Simulation summary

| formula | space group | case | theory | remark | result |
|---|---|---|---|---|---|
| a-SiO<sub>2</sub> with 4.1 OH/nm² | - | etch step (*O)3Si(OH) + HF(g) → (*O)3SiF + H2O(g) (HF replacing OH), four-coordinate silicon site, initial bond distances to oxygen 1.60, 1.63, 1.64 and 1.64 Å, 1.45 nm² cell | ωB97M-V//r2SCAN+rVV10 with a CCSD(T) cluster correction | not checked against measurements; one patch of a glass that a learned potential made; one site of one small amorphous model; the surface is metastable, as it has a lower form | adsorption energy before reaction (negative if bound) -0.57 eV |
| Ir | Fm-3m | platinum atoms randomly occupying iridium lattice sites, 25.0 for every 100 atomic sites of the perfect crystal | GGA-PBEsol | - | density of states at the Fermi level 1.1 states/(eV atom) |
| monoclinic HfO2 | P21/c | Ba on Hf's site next to Ti on Hf's site, charge -1, spin 1/2, about C1 symmetry, nucleus: O with 1 Ti at 1.85 Å, 1 O at 2.04 Å, 1 Hf at 2.12 Å and 1 Ba at 2.51 Å, 2.04 Å from the atom with the most spin | HSE | this charge is never the stable one | net p spin on the atom (in its PAW sphere) 0.312 electrons |
| clean Si(111)-2x2, adatom model | - | reaction Sb(CH3)3(g) → Sb(CH3)2* + CH3* (dissociative adsorption; Sb(CH3)2 goes to the Si rest atom and CH3 to the Si adatom) at an adatom and the nearest rest atom (bare Si and bare Si), in-plane supercell area 1.54 nm² | r2SCAN+rVV10 | the path was followed in a higher electronic state; the surface has already gained unpaired spins | zero-point correction to the activation barrier (from the adsorbed state) -0.06 eV; zero-point correction to the adsorption energy before reaction 0.03 eV |
| (OH + H)/AlN(10-10) at full coverage (one OH atop each surface Al, one H atop each surface N) | - | band of the umbrella of CH3 bonded to N (6 modes per cell) at the reacting site after the step O-H* + Hf(NMe2)4 → O-Hf(NMe2)3* + HNMe2, 0.9 nm² per periodic cell | r2SCAN+rVV10 | not checked against measurements; noisy force constants; the product may have lower forms | infrared intensity (per cell, field normal to the surface) 1.0 km/mol |
| cubic O<sub>3</sub>Y<sub>2</sub> | Ia-3 | O<sub>i</sub>–Zr<sub>Y</sub>, charge +1, on the Y site with 6 O at 2.25 to 2.33 Å, atom: Y with 7 O at 2.24 to 2.50 Å, 2.4 Å from the defect | PBEsol ΔSCF on r2SCAN geometries | such values missed their lab check, which had only other elements | core-level Y 3d binding-energy shift (relative to the same site in the perfect crystal) 0.54 eV; core-level Y 3d binding-energy shift (relative to the mean over Y's sites in the perfect crystal) 0.52 eV |
| SiMe3Cl adsorbed on chlorinated α-Al2O3(0001), with 5.1 terminal Cl and 5.1 bridging OH per nm² | - | coverage 0.73 per nm², intact | rev-vdW-DF2//r2SCAN+rVV10 | not checked against measurements | adsorption energy (negative if bound) -0.32 eV |